Simulation summary

- the reaction Si2H6* → 2 SiH3* on Si-terminated C54-TiSi2(111) precovered with 10.3 CH3 per nm², 1.36 nm² cell: rev-vdW-DF2 (remark: this method missed its lab check on clean surfaces' barriers; the layer has a lower arrangement that the search missed; the barrier may be too high, as the path starts above the reactants' lowest state; the surface itself rearranges; the program warned about an electronic state; counts from the reactant's rearranged layer; the top may be too high, as its layer is in a higher form than the reactant's; may include a further rebuilding of the surface; the barrier may be too low, as DFT didn't follow the whole path) TS energy vs. gas-phase reactant 3.19 eV
- IrSi [Pnma], Al on the Ir site (Al(Ir)), element-rich limits at μ_i = μ_i(pure element) or where a vacancy formation energy reaches zero, other compounds neglected: RPBE on r2SCAN geometries (remark: not checked against measurements) solution energy of Al under Ir-rich conditions, relative to bulk Al 0.34 eV, solution energy of Al under Si-rich conditions, relative to bulk Al -0.99 eV
- the second transition state in the aqueous cleavage of the Si-C bond of Si(OH)3-CF3 (a cluster model of a low-k film, as made or after a plasma) by HF, 3 further explicit waters, etchant at 1 mol/L, associative path; at this point: Si-C breaks and 3 H transfers: B3LYP-D4/C-PCM Si-C bond distance (bond to the leaving group) 2.929 Å, modulus of the imaginary frequency ω_i 156 cm⁻¹
- C [Fd-3m], Al on C's site next to interstitial C, charge 0, spin 1/2, about C1 symmetry, nucleus: C with 4 C at 1.33 to 1.48 Å, part of the defect, 1.33 Å from the atom with the most spin: hybrid DFT (HSE06) ¹³C hyperfine tensor eigenvalue with the smallest absolute value -18.5 MHz, intermediate-magnitude principal value of the ¹³C hyperfine tensor -22.7 MHz, ¹³C hyperfine principal value A_zz (largest in magnitude) -29.8 MHz, core spin-polarisation contribution to the ¹³C Fermi contact term 1.48 MHz
- Cu(O2CH) + O2CH dissociation channel of the isolated Cu(O2CH)2 molecule: CCSD(T)//ωB97X-D3(BJ) (remark: not checked against measurements) 0 K bond dissociation energy 3.72 eV
- zinc-blende GaAs [F-43m], As on Ga's site next to B on Ga's site, charge +1, spin 1/2, about Cs symmetry, nucleus: B with 4 As at 2.13 to 2.16 Å, part of the defect, 2.13 Å from the atom with the most spin: hybrid DFT (HSE06) (remark: in a test radical the isotropic part was over 25% off the all-electron value) A(¹¹B) principal value (smallest in magnitude) 4.58 MHz, middle ¹¹B hyperfine tensor eigenvalue (ordered by magnitude) 4.88 MHz, largest-magnitude principal value of the ¹¹B hyperfine tensor 9.09 MHz, core spin-polarisation contribution to the ¹¹B Fermi contact term -0.71 MHz
- vitreous TiSi2O6, reaction Si-O + H2O → Si-OH + H-O of one molecule with one Si-O bond, avg. over 3 typical bond sites: r2SCAN+rVV10 (remark: this method missed its lab check on reaction energies; a learned potential made the glass; the search is unsure in glasses with a metal; at some sites the attacked bond doesn't fully break) Δ_rE relative to the infinitely separated molecule and glass, negative if exoergic 0.07 eV
- HfZrO4 [Pc], Sc–Sr complex (Sc(Hf)–Sr(Hf)), polar orthorhombic phase, Hf and Zr in alternate (001) planes, charge 0, spin 1/2, about C1 symmetry, nucleus: Sr with 8 O at 2.32 to 3.12 Å, part of the defect, 2.32 Å from the atom with the most spin: hybrid DFT (HSE06) (remark: a lower, rearranged state exists) f component of the site's PAW-sphere spin magnetisation 0.003 electrons
- sphalerite-type Al0.67Sc0.33N with As on 8.33% of the anion positions, zero pressure, one Al32Sc16N44As4 SQS: DFT-PBEsol (remark: not checked against measurements) ΔE relative to wurtzite 98.2 meV per formula unit
- the reaction Al(CH3CH(CH2)CH3)3I* + Cu* → Al(CH3CH(CH2)CH3)2I* + Cu(CH3CH(CH2)CH3)* on Al/Cu-terminated θ-CuAl2(101): RPBE//rev-vdW-DF2 reaction barrier referenced to the separately adsorbed reactants 0.96 eV
- amorphous InZnO_x (In/Zn = 1/2), Zn atom (with a share of the trapped electrons; neighbours O at 1.93 and 2.00 Å; nearest metal Zn at 2.55 Å; 1.6 Å from the defect) at an O vacancy holding one H (charge -1; as H on metal; the missing O was bonded to 4 Zn; nearest metals Zn at 1.6 Å, Zn at 1.6 Å, Zn at 1.8 Å, Zn at 2.1 Å and Zn at 3.3 Å): DFT (r2SCAN) (remark: not checked against measurements; a learned potential made the glass; it may ionize in a larger cell; metals trap two of the electrons, and in HSE06 such forms are almost never as stable as charge +1; without the cell's charged background, about 0.2 eV higher per unit of positive charge; with the core hole its sign may differ) ΔE_B(Zn 1s, initial state) with respect to the pristine-film Zn average 1.19 eV, initial-state chemical shift of the Zn 1s XPS binding energy from the same atom's defect-free value 1.06 eV
- aqueous Ge–Si hydrolysis (cluster: Ge(SiH3)3-SiH3, model for: SiGe, reagent: H2O, assisting species: NH3), 3 extra explicit H2O, [etchant] = 1 M, direct route, no adduct: PBE0-D3(BJ)/SMD//B3LYP-D4 (remark: this method missed its lab check; the change with temperature is unreliable; ωB97M-V's barriers for Ge and SiGe are far above those from measured etch rates) common logarithm of the transition-state theory (TST) rate per bond per second in 1 molar etchant at 80 °C -14.4
- TiAl [P4/mmm], suspended (110)-oriented film, 1.83 nm in thickness,, Miller indices of the four-atom cell, 13-layer slab, Al-terminated on both sides, 300 K, transport along [1-10]: RPBE on rescaled r2SCAN geometries (remark: not checked against measurements; functionals differ widely on its moments) G_ball/W 16.3 G₀/nm, area-normalized ballistic conductance 0.685 ×10¹⁵ S/m², (G_bal/A)/(G_bal/A)_bulk 0.813, σ/σ_bulk in the constant relaxation time approximation with τ = τ_bulk 0.712
- β-Ga2O3, As on the Ga site (As(Ga)), Ga site, CN = 6 (O), d_avg = 2.00 Å, M = 1 μB (q = +1), 0 μB (q = 0), metastable at q = +1: DFT (r2SCAN) (remark: one charge is never the lowest (negative U); this method missed its lab check) (+/0) defect level above the top of the valence band 1.83 eV, (+/0) defect level below the bottom of the conduction band 1.19 eV
- single Sr atom on freestanding 1H-MoTe2 monolayer with an Te divacancy formed by removing the top and bottom Te atoms of one column, relaxed adsorption geometry: r2SCAN+rVV10 (remark: this method missed its lab check) perpendicular distance from the mid-plane of the sheet 2.88 Å
- gaseous ReMe, name: methylrhenium: binary-encounter-Bethe (BEB) theory on G0W0 levels//ωB97X-D3(BJ) (remark: not checked against measurements) peak total electron-impact ionisation cross-section 10.9 Å², peak position of the electron-impact ionization cross section 60 eV
- cubic SrTiO3 (Pm-3m) with H on 4.17% of the O sites (2.1×10²¹ cm⁻³), periodic array of neutral dopants, at the undoped r2SCAN lattice, no spin-orbit coupling: LAK on r2SCAN geometries (remark: not checked against measurements) valence-band shift ΔE_v relative to the undoped crystal, aligned at the host cores -0.080 eV, VBM spectral weight 80 %, H character of the VBM 0.0 %, energy shift of the bottom of the conduction band on doping, with the cores of the host atoms lined up 0.160 eV, conduction-band-edge spectral weight after doping 99 %, H-projected weight of the conduction-band edge 0.0 %
- gas-phase dissociation Hf(NiPr2)(OMe)3 → Hf(NiPr2)(OMe)2 + OCH3: ωB97M-V//ωB97X-D3(BJ) (remark: not checked against measurements) 0 K bond dissociation energy 5.15 eV
- Sc,Mo-codoped polar orthorhombic HfO2 (Pca2₁) with 6.25% Sc and 3.12% Mo on the cation sites, stress-free, one Hf29Sc2MoO64 SQS, monodomain, 1 = long axis, 3 = polarization direction with fluorite as the nonpolar reference: r2SCAN+rVV10 clamped-ion piezoelectric coefficient e33 0.62 C/m², e33 − e33^(0), with e33^(0) the clamped-ion term -2.12 C/m², C33 at fixed internal atomic coordinates 452 GPa
- F/W(100) with 7.5 F atoms nm⁻² adsorbed on the originally clean surface, reaction 1/2 F2(g) → F(surface), in-plane supercell area: 0.80 nm2: RPBE//r2SCAN+rVV10 (remark: r2SCAN+rVV10 missed its lab check; r2SCAN+rVV10's magnetism here may be an artefact) mean ΔE_rxn from zero up to this coverage -4.32 eV, mean ΔE_rxn from 5.0 nm⁻² up to this coverage -4.34 eV
- reaction Al(C2H5)2(dmap)* → Al(C2H5)(dmap)* + C2H5* on Al-terminated Ni2Al3(10-11), dmap: 1-dimethylamino-2-propoxide: harmonic transition-state theory on RPBE//rev-vdW-DF2 (remark: no saddle was found on the path) decadic logarithm of the forward rate coefficient in s⁻¹ at 200 °C 7.6, decadic logarithm of the forward rate coefficient in s⁻¹ at 300 °C 8.6, decadic logarithm of the forward rate coefficient in s⁻¹ at 400 °C 9.3, log10 of the reverse rate constant in s⁻¹ at 300 °C, per site at unit coverages 0.5, log10 of the reactive sticking probability at 300 °C -7.8
- InAl7N8 [Cm], Re on the In site (Re(In)), ordered alloy: hybrid DFT (HSE06) (remark: spin-orbit coupling matters here, and is left out; less sure for a partly filled d or f shell; the host's gap may be too narrow) (0/−) defect level above the top of the valence band 4.05 eV, (0/−) defect level below the bottom of the conduction band 0.49 eV
- B-Nb2O5 [C2/c], Pt on the Nb site (Pt(Nb)): DFT (r2SCAN) net atomic charge of Pt from Bader analysis, defect charge state +2 2.13 e, net atomic charge of Pt from Bader analysis, defect charge state +1 2.05 e, net atomic charge of Pt from Bader analysis, defect charge state 0 1.91 e, net atomic charge of Pt from Bader analysis, defect charge state -1 1.81 e, net atomic charge of Pt from Bader analysis, defect charge state -2 1.60 e, net atomic charge of Pt from Bader analysis, defect charge state -3 1.38 e
- zinc-blende CdTe [F-43m], Ti on the Cd site (Ti(Cd)): r2SCAN+rVV10 with HSE06 band edges (remark: unreliable, as a larger cell changes the relaxation energy greatly; this method missed its lab check on levels) relaxation energy for hole capture in charge state 0 0.21 eV, average phonon energy for hole capture in charge state 0 17 meV